C2Br3N (No. 14), at 1.5 GPa by r2SCAN+D3(BJ) => theoretical density 3.352 g/cm3, mean nearest-neighbour (NN) spacing 1.596 Å, average distance from the Br site to its first coordination shell 1.943 Å
Mo10CuAgAl4 (No. 121) by r²SCAN => theoretical density 8.427 g/cm3, mean nearest-neighbour (NN) spacing 2.520 Å, cell parameter a 6.920 Å, c-axis length 10.20 Å, average nearest-neighbor distance at the 14-coordinate Ag site 2.908 Å
Mo3Rh (Pm-3n), +0.75% biaxial strain in the (110) plane by r²SCAN => theoretical density 10.55 g/cm3, mean nearest-neighbour (NN) spacing 2.554 Å, shortest Rh nearest-neighbour distance 2.762 Å, distance from Rh to its farthest first-shell neighbor 2.789 Å, ε⊥ (normal to the (110) plane) -0.741 %
Nb2CSe2 (No. 166), started as R-3m by r2SCAN+D3(BJ) => theoretical density 6.843 g/cm3, mean nearest-neighbour (NN) spacing 2.391 Å, cell parameter a 3.321 Å, c-axis length 27.11 Å, smallest separation between any niobium atom and another atom 2.241 Å